| Compound | Case | Functional | Remark | Result |
|---|---|---|---|---|
| bare monoclinic HfO2(-111) | surface Hf atom (bonded to 6 O, and to C of the adsorbate; 0.9 Å below the adsorbate-free surface's top heavy atom; one of 2 alike) beside the adsorbed product of the step CCTBA → CO* + C11H10Co2O5* (CCTBA dissociates at its Co-C bond), coverage 0.76 per nm² | HSE06 ΔSCF on r²SCAN+rVV10 geometries | its lab check passed, but had no case like this; its calibration, in a metal, may not carry over; the product may have lower forms; less sure, as electrons probably drifted into a level that the hole pulls down; less sure for a transition metal in a compound | BE(Hf 4f7/2) relative to E$_{vac}$ of the surface prior to adsorption (single-line experimental calibration) 21.42 eV |
| cleavage of the Ge-O bond in the Ge model cluster Ge(GeH$_3$)$_3$-OH by aqueous HCl | direct mechanism with no adduct intermediate, 3 additional explicit waters, preformed etchant complex at 1 mol/L | PBE0-D3(BJ)/SMD//B3LYP-D4 | this method missed its lab check; a deeper minimum may come first, from which it would be higher | Gibbs free energy of activation ΔG‡ at 25 °C for the greatest climb from the reactants or any previously reached minimum 28.6 kJ/mol; log₁₀(k$_{TST}$/s⁻¹) per bond (25 °C, [preassociated etchant] = 1 M) 7.8 |